{"compound": "subsurface interstitial F under the Ru/Si-terminated CsCl-type RuSi(110) surface", "system": "weakest-bound F at 5.5 atoms/nm² (4/cell), most stable site at 2.15–4.3 Å depth, others still adsorbed", "method": "rev-vdW-DF2", "remark": "a host atom moved far off its site; metastable, as a structure with a displaced host atom lies lower", "largest F-induced displacement of a host atom (all F atoms in the cell combined) [Å]": 1.33, "host-lattice strain energy per cell due to all F atoms [eV]": 4.53}
{"compound": "CH3CHCHN(CH3)CH3/NiSi(010) (Ni/Si-terminated, axis convention b < a < c)", "method": "RPBE//rev-vdW-DF2", "remark": "the same calculation in rev-vdW-DF2 missed its lab check", "E_ads (negative if bound) [eV]": -0.42, "reaction energy to form it from the gases CH4, NH3 and H2 [eV]": 5.36}